H/Si(110) at a coverage of one H on every top-layer Si atom, etch step (*Si)(*SiH)2SiH + NH3(g) → (*Si)(*SiH)SiH(NH2) + *SiH2 (NH3 breaking the Si-Si chain bond), 1.25 nm² surface cell
functional: HSE06-D3(BJ)//r2SCAN+rVV10 with a ωB97M-V cluster correction
remark: not checked against measurements
adsorption energy before reaction (negative if bound): -0.17 eV
reaction energy (from the separated reactants to the product): 0.50 eV

fluorinated ZnO(10-10) in the wurtzite structure, 11.9×10¹⁴ F/cm², ligand transfer F* + GaCl3 → Cl* + GaFCl2, which hands Cl to a top Zn atom (originally bonded to 4 F and 1 O), 1.34 nm² surface cell
functional: r2SCAN+rVV10
remark: not checked against measurements; the surface is metastable, as it has a lower form
adsorption energy before reaction (negative if bound): -1.40 eV
reaction energy (from the separated reactants to the separated products, in the surface's lowest form found): -0.23 eV